Calculated properties

tetragonal P42/nmc phase of ZrO₂ with 12.5% Si on cation sites, the dopants filling neighbouring cation planes one after another, planes normal to the polar phase's c axis, stress-free, Zr28Si4O64 cell
functional: r2SCAN+rVV10
mean Si charge state from Bader partitioning, positive for electron loss: 3.31 e
mean Zr charge state from Bader partitioning, positive for electron loss: 2.70 e
mean O charge state from Bader partitioning, positive for electron loss: -1.39 e